Calculated properties

r2SCAN+U predicts that CrPaO$_{4}$ in Pbcn has an O 2p electron count per atom (filled states) of 4.7 and an occupied O 2p band center relative to the valence band maximum of -3.11 eV.
r2SCAN+rVV10 gives RbCeBr$_{5}$ in C2/c a cell volume per atom of 35.6 Å³/atom.
r2SCAN+rVV10 shifted to the HSE06 gap gives C$_{5}$H$_{5}$Cl$_{2}$CuNO in P2$_{1}$/c a n (λ = 589 nm, E at 32° to c) of 1.74, a n(589 nm) at 15° from the a axis of 1.89 and a b-axis refractive index at 589 nm of 1.95.
DFT (r2SCAN) gives FeRh5Pd2 in I4/mmm a distance between the nearest iron and rhodium atoms of 2.65 Å, a shortest Rh–Rh bond length of 2.65 Å and a shortest Pd–Pd bond length of 2.69 Å.
DFT (r2SCAN) gives ZrMoMn in Imma a Zr-4d N(E$_{F}$) per eV per Zr atom of 0.62, a Mo-4d N(E$_{F}$) per eV per Mo atom of 0.58 and a Mn-3d N(E$_{F}$) per eV per Mn atom of 0.56.
DFT (r2SCAN) gives Pd$_{2}$CuAg in R3m a cell volume per atom of 14.7 Å³/atom.
DFT (r2SCAN) predicts that La$_{3}$GaAl$_{3}$ in C2/m has a mean net atomic charge of La from Bader analysis of 1.17 e, a mean net atomic charge of Ga from Bader analysis of -1.43 e and a mean net atomic charge of Al from Bader analysis of -0.69 e.
r2SCAN+rVV10 predicts that KBiP₂S₇ in P2₁/c, No. 14 has a distance between the nearest phosphorus and sulfur atoms of 2.01 Å, a distance between the nearest bismuth and sulfur atoms of 2.78 Å and a distance between the nearest potassium and sulfur atoms of 3.25 Å.
r2SCAN+U predicts that CsLi$_{2}$CeBr$_{6}$ in R-3 has a (V$_{xx}$ − V$_{yy}$)/V$_{zz}$ at the Br site of 0.40, an unsigned quadrupole coupling constant (QCC) of Br of 23.6 MHz and a position of the highest-frequency peak in the bromine NQR spectrum of 12.1 MHz.
DFT (r2SCAN) predicts that DyPdTl in P-62m has a G of 29.4 GPa, a Young's modulus of elasticity of 79.8 GPa, a Poisson coefficient of 0.36, a calculated density of 11.9 g/cc, a bulk modulus (K) of 92.7 GPa and a universal elastic anisotropy (A$_{U}$) of 0.22.
r2SCAN+rVV10 predicts that Ag5TeSe2 in I4/mmm has a distance between the nearest silver and selenium atoms of 2.58 Å and a distance between the nearest silver and tellurium atoms of 3.04 Å.
r2SCAN+U gives CoMnCr$_{2}$O$_{6}$ in R3 a bulk modulus of 219 GPa.
r2SCAN+U predicts that Mn$_{12}$O$_{5}$F$_{19}$ in P1 has an avg. Bader vol. (Mn) of 9.2 Å³, an avg. Bader vol. (O) of 13.9 Å³ and an avg. Bader vol. (F) of 13.4 Å³.
r2SCAN+U+rVV10 gives Ti2BrCl3 in Pmn21 a conduction-band effective mass of 5.60 m_e.
r2SCAN+rVV10 predicts that BaAgBr$_{3}$ in C2/m has a convex hull distance ΔE$_{hull}$ of 59 meV per atom, a cohesive energy of the solid of 3.62 eV/atom and a calculated density of 4.90 g/cc.
DFT (r2SCAN) gives the 99Ru Mössbauer parameters of Y$_{5}$Ru$_{4}$Ga in P4/mmm a mean IS (vs. metallic Ru) of -0.18 mm/s.
DFT (r2SCAN) gives GaAl$_{14}$Si in Amm2 an interband imaginary permittivity ε″ at 0.5 eV of 241, an interband imaginary permittivity ε″ at 0.75 eV of 161, an interband imaginary permittivity ε″ at 1 eV of 98, an interband imaginary permittivity ε″ at 1.25 eV of 70, an interband imaginary permittivity ε″ at 1.5 eV of 49 and an interband imaginary permittivity ε″ at 2 eV of 21.
r2SCAN+rVV10 predicts that C16H11Cl4CsO6 in P-1 has a calculated E$_{gap}$ of 3.69 eV.
DFT (r2SCAN) gives NiPtSi2 in P21/m an elastic tensor component C$_{46}$ of -11.1 GPa.
DFT (r2SCAN) gives the 119Sn Mössbauer parameters of BaAgAuSn$_{2}$ in I-4m2 a Sn isomer shift relative to CaSnO$_{3}$ or SnO$_{2}$ of 2.01 mm/s, a Mössbauer quadrupole splitting of tin of -0.81 mm/s, a principal EFG component V$_{zz}$ at the Sn site of 9.23 ×10²¹ V/m² and a (V$_{xx}$ − V$_{yy}$)/V$_{zz}$ at the Sn site of 0.58.
r2SCAN+rVV10 gives BiAlCl$_{6}$ in P2$_{1}$/c a principal EFG component V$_{zz}$ at the Bi site of -54.1 ×10²¹ V/m², a (V$_{xx}$ − V$_{yy}$)/V$_{zz}$ at the Bi site of 0.33, an unsigned quadrupole coupling constant (QCC) of Bi of 552 MHz, a position of the highest-frequency peak in the bismuth NQR spectrum of 91.2 MHz, a principal EFG component V$_{zz}$ at the Al site of -0.80 ×10²¹ V/m² and a (V$_{xx}$ − V$_{yy}$)/V$_{zz}$ at the Al site of 0.49.
DFT (r2SCAN) predicts that Ag2Cr2O7 in C2/m has a bulk modulus of 53 GPa.
DFT (r2SCAN) predicts that Lu$_{2}$Ni$_{2}$Al in Immm has a mean net atomic charge of Lu from Bader analysis of 1.44 e, a mean net atomic charge of Ni from Bader analysis of -1.72 e and a mean net atomic charge of Al from Bader analysis of 0.55 e.
DFT (r2SCAN) gives LaCu$_{2}$P$_{2}$ in P-3m1 an interband imaginary permittivity ε″ at 3 eV of 10 and an interband imaginary permittivity ε″ at 5 eV of 9.1.